Computed values

DFT-LDA gives Al1 Ga1 N2 (Pmc2₁) a ΔE relative to the Pm configuration of 0.036 meV per atom.
DFT-LDA gives Pb2SeTe (P2/m) (P4/mmm order) (remark: doubtful: it includes the strain energy of another functional's geometry) a ΔE relative to the Pm configuration of 23.98 meV per atom.
DFT (PBE) gives HfWO5 (C2/m) (Cm order with 71% unlike pairs) (remark: doubtful: it includes the strain energy of another functional's geometry) a ΔE relative to the Pm configuration of -40.82 meV per atom.
DFT (PBEsol) predicts that Al2 B1 Ga1 N4 (P1) (remark: doubtful: it includes the strain energy of another functional's geometry) has a ΔE relative to the Pm configuration of -18.16 meV per atom.
RPBE predicts that Mg1 O4 Zn3 (P1) (Cm order with 42% unlike pairs) (remark: doubtful: it includes the strain energy of another functional's geometry) has a ΔE relative to the Pm configuration of 0.081 meV per atom.
PET-MAD-S 1.6 (machine-learned potential) gives Ge4 S1 Se3 (P1̄) (remark: doubtful: it includes the strain energy of another functional's geometry) a ΔE relative to the Pm configuration of -1.151 meV per atom.
DFT (PBEsol) predicts that Al1 Ga3 Sb4 (Cm) (Cm order with 46% unlike pairs) has a ΔE relative to the Pm configuration of 0.181 meV per atom.
vdW-DF2 gives Bi1 Ga4 Sb3 (Cc) a ΔE relative to the Pm configuration of 0.174 meV per atom.
r2SCAN meta-GGA predicts that Mo1 Se1 Te1 (Pmmn) (remark: doubtful: it includes the strain energy of another functional's geometry) has a ΔE relative to the Pm configuration of -10.67 meV per atom.
DFT-LDA gives Al1 As2 Ga1 (Pmn2₁) a ΔE relative to the Pm configuration of -0.002 meV per atom.
PET-OMAD-S (machine-learned potential) predicts that SnGe3C4 (C2/m) has a ΔE relative to the Pm configuration of -9.542 meV per atom.
r2SCAN meta-GGA predicts that Mg1 O2 Zn1 (Cm) (Cm order) (remark: doubtful: it includes the strain energy of another functional's geometry) has a ΔE relative to the Pm configuration of -2.519 meV per atom.